First-principles data

[HISS] Chevrel-phase Mo₃Te₄, uniaxially strained by +1% along [0001]: calculated band gap = 0.00 eV [measured: unstrained Mo3Te4 (hR15, R-3): band gap 0 eV (a metal, no gap)]